Calculated properties

Calculations on the (100) face of CaF3Rb (Pm-3m) with r2SCAN yield a surface energy per unit area of 0.45 J m⁻².
Calculations on the (0001) face of CO2W2 (P-6m2) with r2SCAN yield a surface energy per unit area of 10.27 J m⁻².
Calculations on the (10-11) surface of Hg2CdCl6 (P-31m) with r²SCAN+rVV10 yield a surface energy per unit area of 0.21 J m⁻².
With PBE, we obtain for the (11-21) face of KSbZn (P63/mmc) a surface energy per unit area of 0.39 J m⁻².
Calculations on the (10-2) face of LaP2 (P21/c) with r²SCAN+rVV10 yield a surface energy per unit area of 0.82 J m⁻².
Calculations on the (01-15) surface of YAlO3 (R-3c) with r2SCAN yield a surface energy per unit area of 1.75 J m⁻².
Calculations on the (100) face of FeB-type PtY (Pnma) with r²SCAN+rVV10 yield a surface energy per unit area of 1.65 J m⁻².
With r²SCAN+rVV10, we obtain for the (100) face of SSeZr (P2/m) a surface energy per unit area of 0.41 J m⁻².
With r2SCAN, we obtain for the (110) surface of marcasite FeS2 (Pnnm) (no spin) (remark: may be polar) a surface energy per unit area of 1.46 J m⁻².
With r2SCAN, we obtain for the (110) face of inverse perovskite AlNSc3 a surface energy per unit area of 1.93 J m⁻².
Calculations on the (110) face of BeH2O2 (P-4m2) with r²SCAN+rVV10 (remark: perhaps lowered by a distortion) yield a surface energy per unit area of 0.50 J m⁻².
Calculations on the (0001) face of Er4Pt3 (R-3m) with r2SCAN yield a surface energy per unit area of 0.97 J m⁻².
Calculations on the (100) face of B2 BeNi (spin-unpolarized) with r2SCAN yield a surface energy per unit area of 2.80 J m⁻².
Calculations on the (100) surface of Th2Al2C3 (Pnnm) with r²SCAN+rVV10 yield a surface energy per unit area of 1.78 J m⁻².
With r²SCAN+rVV10, we obtain for the (111) face of PdTl (Pm-3m) a surface energy per unit area of 0.93 J m⁻².
Calculations on the (310) surface of BaGa2SiTe6 (I222) with r²SCAN+rVV10 yield a surface energy per unit area of 0.31 J m⁻².
With r2SCAN, we obtain for the (010) face of Na2O2Pt (Immm) a surface energy per unit area of 0.80 J m⁻².
With r2SCAN, we obtain for the (112) face of GeNiPt (P4/nmm) (spin-unpolarized) a surface energy per unit area of 1.28 J m⁻².
With PBE, we obtain for the (001) face of BaGeSc (P4/nmm) a surface energy per unit area of 0.26 J m⁻².
Calculations on the (10-11) face of Ga2La (P6/mmm) with PBE yield a surface energy per unit area of 0.87 J m⁻².
Calculations on the (001) face of ordered Ba0.5Sr0.5Pt (Pmmn) with r²SCAN+rVV10 yield a surface energy per unit area of 0.52 J m⁻².
Calculations on the (210) face of antiperovskite InNNi3 (spin-unpolarized) with r²SCAN+rVV10 yield a surface energy per unit area of 1.94 J m⁻².
With r2SCAN, we obtain for the (100) face of B2 TeTh a surface energy per unit area of 1.01 J m⁻².
Calculations on the (110) surface of Ca2PtAu (Fm-3m) with r2SCAN yield a surface energy per unit area of 0.75 J m⁻².
With PBE, we obtain for the (100) surface of InTe (Fm-3m) a surface energy per unit area of 0.18 J m⁻².
Calculations on the (101) face of chalcopyrite AlCuS2 (I-42d) with r2SCAN yield a surface energy per unit area of 0.63 J m⁻².
With PBE, we obtain for the (001) face of TeZr (P4/nmm) a surface energy per unit area of 0.05 J m⁻².
Calculations on the (11-2) face of P2Y (P21/c) with r²SCAN+rVV10 yield a surface energy per unit area of 1.07 J m⁻².
Calculations on the (0001) face of C2Rb (P63/mmc) with r²SCAN+rVV10 yield a surface energy per unit area of 0.18 J m⁻².
With r²SCAN+rVV10, we obtain for the (11-21) face of Ba2N2Th (P-3m1) (remark: perhaps lowered by a distortion) a surface energy per unit area of 0.53 J m⁻².
Calculations on the (11-22) face of BaNiO6Po (P312) (spin-unpolarized) with r²SCAN+rVV10 (remark: may be polar) yield a surface energy per unit area of 0.98 J m⁻².
With PBE, we obtain for the (010) face of Al2Ca3Ge2 (Immm) a surface energy per unit area of 0.48 J m⁻².